Calculated properties

Task: estimate the r²SCAN result for In2AlGaB2N6 (space group P1).
Answer: softest optical mode frequency at q = 0 (negative if unstable) 118.6 1/cm, average electronic part of the relative permittivity 5.406 and orientationally averaged refractive index in the long-wavelength limit 2.325

Task: estimate the GFN1-xTB (tight binding) result for In₂Al₂NP₃ (space group Amm2) (-4.5% biaxial strain in the (001) plane).
Answer: softest optical mode frequency at q = 0 (negative if unstable) -26.16 1/cm